| crystal | symmetry | case | theory | remark | site preference energy (by which it's more stable than Mo on Cu's site, in the Al-rich limit) [eV] |
|---|---|---|---|---|---|
| tetragonal CuAl₂ | I4/mcm | Mo_Al, θ phase structure, 96-site supercell | DFT (r2SCAN) | not checked against measurements | 0.22 |